Calculated properties

HSE06 gives the (11-20) surface of BaRh2In [R-3m] (4.6 Å film) (remark: doubtful: it includes the strain energy of another functional's geometry) a surface energy of 0.96 J/m².
PBEsol gives the (11-20) surface of PdAuCuSn2 [P3m1] (8.8 Å film) a surface energy of 0.83 J/m².
MEAM (force field) gives the CoNi (11-20) surface [P-6m2] (7.3 Å thick film) a surface energy of 1.99 J/m².
r2SCAN+SOC predicts that the LiMoOsAl (110) surface [F-43m] (10.6 Å thick film) has a surface energy of 2.45 J/m².
PET-OMat-S (machine-learned potential) predicts that the SrN6 (010) surface [Fddd] (11.5 Å thick film) has a surface energy of 0.29 J/m².
r2SCAN-L predicts that the AuSnBi (11-20) surface [P3m1] (4.2 Å thick film) (remark: doubtful: it includes the strain energy of another functional's geometry) has a surface energy of 0.43 J/m².
MACE-MPA-0 (machine-learned potential) predicts that the V4Mo5 (110) surface [C2/m] (7.4 Å thick film) has a surface energy of 3.25 J/m².
optPBE-vdW gives the RuIr2Co (110) surface [P4/mmm] (5.7 Å thick film) (remark: doubtful: it includes the strain energy of another functional's geometry) a surface energy of 3.00 J/m².